Q: What does r²SCAN give for O3-type CrNaS₂ (at a temperature of 600 K)?
A: The κph ∥ a is 5.5 W/(m K), the phonon thermal conductivity along b is 5.5 W/(m K) and the lattice thermal conductivity along the c axis is 1.8 W/(m K).

Task: estimate the r²SCAN result for alpha-GeO₃Sr (at a temperature of 300 K).
Answer: κph ∥ a 2.0 W/(m K), phonon thermal conductivity along b 1.9 W/(m K) and lattice thermal conductivity along the c axis 2.6 W/(m K)

Task: estimate the r²SCAN result for MnPd2 (Pnma) (at 600 K) (remark: metallic, and in good metals electrons carry most of the heat; the lattice part leaves out scattering by electrons, so may be too high).
Answer: lattice heat conductivity 2.2 W/(m K), lattice thermal conductivity κ_pure of isotopically pure material 2.2 W/(m K), lattice thermal conductivity at a crystallite size of 100 nm 2.0 W/(m K), lattice thermal diffusivity (D_lat) 0.79 mm²/s, ρc_v 2.76 MJ/(m³ K) and heat-capacity-weighted phonon–phonon linewidth in per cent of frequency 3.5

Task: estimate the r²SCAN result for zinc-blende GaN (at a temperature of 600 K).
Answer: lattice heat conductivity 100 W/(m K), lattice thermal conductivity κ_pure of isotopically pure material 120 W/(m K), lattice thermal conductivity at a crystallite size of 100 nm 47 W/(m K), lattice thermal diffusivity (D_lat) 31 mm²/s, ρc_v 3.29 MJ/(m³ K) and heat-capacity-weighted phonon–phonon linewidth in per cent of frequency 0.42

Q: What does r2SCAN+rVV10 give for AgScTe₂ (P3̄m1, No. 164) (at a temperature of 300 K)?
A: The lattice heat conductivity is 1.0 W/(m K), the lattice thermal conductivity κ_pure of isotopically pure material is 1.0 W/(m K), the lattice thermal conductivity at a crystallite size of 100 nm is 0.82 W/(m K), the lattice thermal diffusivity (D_lat) is 0.65 mm²/s, the ρc_v is 1.55 MJ/(m³ K) and the heat-capacity-weighted phonon–phonon linewidth in per cent of frequency is 7.1.

Task: estimate the r²SCAN result for AuRhO2 (P63/mmc) (at 600 K).
Answer: lattice heat conductivity 29 W/(m K), lattice thermal conductivity κ_pure of isotopically pure material 30 W/(m K), lattice thermal conductivity at a crystallite size of 100 nm 18 W/(m K), lattice thermal diffusivity (D_lat) 9.8 mm²/s, ρc_v 3.02 MJ/(m³ K) and heat-capacity-weighted phonon–phonon linewidth in per cent of frequency 1.1

Task: estimate the r2SCAN+U+rVV10 result for Br₃V (P1̄, No. 2) (at a temperature of 600 K).
Answer: lattice heat conductivity 1.1 W/(m K), lattice thermal conductivity κ_pure of isotopically pure material 1.1 W/(m K), lattice thermal conductivity at a crystallite size of 100 nm 0.95 W/(m K), lattice thermal diffusivity (D_lat) 0.72 mm²/s, ρc_v 1.49 MJ/(m³ K) and heat-capacity-weighted phonon–phonon linewidth in per cent of frequency 5.1

Task: estimate the r²SCAN result for CdO₆PtSr₃ (R3̄c, No. 167) (at a temperature of 300 K).
Answer: lattice heat conductivity 4.4 W/(m K), lattice thermal conductivity κ_pure of isotopically pure material 4.4 W/(m K), lattice thermal conductivity at a crystallite size of 100 nm 3.2 W/(m K), lattice thermal diffusivity (D_lat) 1.8 mm²/s, ρc_v 2.44 MJ/(m³ K) and heat-capacity-weighted phonon–phonon linewidth in per cent of frequency 2.3

Q: What does r2SCAN+rVV10 give for I₆RuZr (P31m, No. 157) (at a temperature of 300 K)?
A: The κph ∥ a is 0.51 W/(m K), the phonon thermal conductivity along b is 0.51 W/(m K) and the lattice thermal conductivity along the c axis is 3.3 W/(m K).

Q: What does r²SCAN give for MnP-type PdSi (Pnma, No. 62) (at a temperature of 600 K) (remark: metallic, and in good metals electrons carry most of the heat; by r2SCAN, their part is 49 W/(m K) at 300 K; the lattice part leaves out scattering by electrons, so may be too high)?
A: The κph ∥ a is 3.2 W/(m K), the phonon thermal conductivity along b is 2.9 W/(m K) and the lattice thermal conductivity along the c axis is 3.2 W/(m K).

Task: estimate the r2SCAN+rVV10 result for AlSe (P6̄m2, No. 187) (at a temperature of 300 K).
Answer: κph ∥ a 35 W/(m K), phonon thermal conductivity along b 35 W/(m K) and lattice thermal conductivity along the c axis 2.0 W/(m K)

Task: estimate the r²SCAN result for TbTaO4 (P2/c) (at 600 K).
Answer: κph ∥ a 4.2 W/(m K), phonon thermal conductivity along b 2.9 W/(m K) and lattice thermal conductivity along the c axis 4.2 W/(m K)

Task: estimate the r²SCAN result for AlInO₆Zn₃ (R3m, No. 160) (at a temperature of 600 K).
Answer: κph ∥ a 13 W/(m K), phonon thermal conductivity along b 13 W/(m K) and lattice thermal conductivity along the c axis 6.4 W/(m K)

Q: What does r2SCAN+rVV10 give for Ca₄P₂Te (Fd3̄m, No. 227) (at a temperature of 600 K)?
A: The lattice heat conductivity is 1.8 W/(m K), the lattice thermal conductivity κ_pure of isotopically pure material is 1.8 W/(m K), the lattice thermal conductivity at a crystallite size of 100 nm is 1.5 W/(m K), the lattice thermal diffusivity (D_lat) is 1.5 mm²/s, the ρc_v is 1.23 MJ/(m³ K) and the heat-capacity-weighted phonon–phonon linewidth in per cent of frequency is 3.5.

Task: estimate the r²SCAN result for CdSiAsP (I212121) (at 600 K).
Answer: κph ∥ a 4.1 W/(m K), phonon thermal conductivity along b 4.0 W/(m K) and lattice thermal conductivity along the c axis 3.7 W/(m K)

Q: What does r²SCAN give for F₇InSr₂ (P2₁/c, No. 14) (at a temperature of 300 K)?
A: The lattice heat conductivity is 1.7 W/(m K), the lattice thermal conductivity κ_pure of isotopically pure material is 1.7 W/(m K), the lattice thermal conductivity at a crystallite size of 100 nm is 1.5 W/(m K), the lattice thermal diffusivity (D_lat) is 0.64 mm²/s, the ρc_v is 2.62 MJ/(m³ K) and the heat-capacity-weighted phonon–phonon linewidth in per cent of frequency is 4.8.

Q: What does r2SCAN+rVV10 give for InS (R3m, No. 160) (at a temperature of 300 K)?
A: The lattice heat conductivity is 11 W/(m K), the lattice thermal conductivity κ_pure of isotopically pure material is 11 W/(m K), the lattice thermal conductivity at a crystallite size of 100 nm is 5.9 W/(m K), the lattice thermal diffusivity (D_lat) is 7.8 mm²/s, the ρc_v is 1.45 MJ/(m³ K) and the heat-capacity-weighted phonon–phonon linewidth in per cent of frequency is 0.67.

Task: estimate the r²SCAN result for Ba₂CuO₃ (Immm, No. 71) (at a temperature of 600 K).
Answer: κph ∥ a 2.5 W/(m K), phonon thermal conductivity along b 2.9 W/(m K) and lattice thermal conductivity along the c axis 2.7 W/(m K)

Task: estimate the r²SCAN result for CrRbSe₂ (R3m, No. 160) (at a temperature of 300 K).
Answer: lattice heat conductivity 4.4 W/(m K), lattice thermal conductivity κ_pure of isotopically pure material 4.5 W/(m K), lattice thermal conductivity at a crystallite size of 100 nm 3.2 W/(m K), lattice thermal diffusivity (D_lat) 2.8 mm²/s, ρc_v 1.59 MJ/(m³ K) and heat-capacity-weighted phonon–phonon linewidth in per cent of frequency 1.3

Q: What does r²SCAN give for ZnMoN2 (P63/mmc) (at 300 K)?
A: The κph ∥ a is 19 W/(m K), the phonon thermal conductivity along b is 19 W/(m K) and the lattice thermal conductivity along the c axis is 6.1 W/(m K).

Q: What does r2SCAN+U give for Ba3Fe3TaSi2O14 (P321) (at 300 K)?
A: The κph ∥ a is 1.6 W/(m K), the phonon thermal conductivity along b is 1.6 W/(m K) and the lattice thermal conductivity along the c axis is 2.7 W/(m K).

Task: estimate the r²SCAN result for CaMg3O4 (Pmmm) (at 300 K).
Answer: lattice heat conductivity 10 W/(m K), lattice thermal conductivity κ_pure of isotopically pure material 11 W/(m K), lattice thermal conductivity at a crystallite size of 100 nm 6.9 W/(m K), lattice thermal diffusivity (D_lat) 3.4 mm²/s, ρc_v 3.07 MJ/(m³ K) and heat-capacity-weighted phonon–phonon linewidth in per cent of frequency 2.7

Q: What does r2SCAN+U give for CoNi₂O₆Te (R3, No. 146) (at a temperature of 600 K)?
A: The κph ∥ a is 5.1 W/(m K), the phonon thermal conductivity along b is 5.1 W/(m K) and the lattice thermal conductivity along the c axis is 4.9 W/(m K).

Task: estimate the r²SCAN result for SrCuCrS3 (P21/m) (at 600 K).
Answer: κph ∥ a 1.0 W/(m K), phonon thermal conductivity along b 2.1 W/(m K) and lattice thermal conductivity along the c axis 1.3 W/(m K)